## baddeleyite-type HfO₂, carbon interstitial, charge -1, spin 1/2, about C1 symmetry, nucleus: O with 4 Hf at 2.15 to 2.27 Å, 2.68 Å from the atom with the most spin
HSE06 results
remark: this charge is never the stable one
site-projected net spin of p character (PAW sphere): 0.032 electrons